{"formula": "unsupported 8-cation-layer ZrO2 (011) slab cleaved from the monoclinic P21/c phase", "case": "H2O uptake: 3 per 38 Å² per face", "xc": "r2SCAN+rVV10", "remark": "not checked against measurements", "change from the bulk in the spacing between cation layers 1 and 2 (counted from the surface, mean of both faces) [%]": 4.4, "change from the bulk in the spacing between cation layers 2 and 3 (counted from the surface, mean of both faces) [%]": -1.8, "change from the bulk in the spacing between cation layers 3 and 4 (counted from the surface, mean of both faces) [%]": 3.0, "change from the bulk in the spacing between cation layers 4 and 5 (counted from the surface, mean of both faces) [%]": -1.0}
{"formula": "unsupported 3-cation-layer HfO2 (-111) slab cleaved from the monoclinic P21/c phase", "case": "4 O replaced by 2 F apiece on each surface per 44 Å² cell", "xc": "r2SCAN+rVV10", "remark": "not checked against measurements", "change from the bulk in the spacing between cation layers 1 and 2 (counted from the surface, mean of both faces) [%]": 5.6}
{"formula": "a free-standing (100) film of 3 cation layers cut from antipolar orthorhombic (Pbca) Hf0.5Zr0.5O2", "case": "indexed on a 10.0 × 5.2 × 5.1 Å cell, Hf and Zr in alternate planes, bare", "xc": "r2SCAN+rVV10", "remark": "this method missed its lab check; it may have no barrier to the lower form; only metastable", "change from the bulk in the spacing between cation layers 1 and 2 (counted from the face with the higher vacuum level) [%]": -1.0, "change from the bulk in the spacing between cation layers 2 and 3 (counted from the face with the higher vacuum level) [%]": -0.5}